Simulation summary

At the r2SCAN meta-GGA level, SmNbO4 in C2/c shows a volume of 12.9 A^3/atom. According to r2SCAN meta-GGA, calcium on the lanthanum site in fergusonite LaNbO4 (1-in-4 replacement) has a substitution energy E_sub of 4.39 eV.